## Pt2Si3 (10-10) (space group P63/mmc), d_slab = 13.5 Å
SevenNet-l3i5 (machine-learned potential) results
surface energy: 1.36 J m-2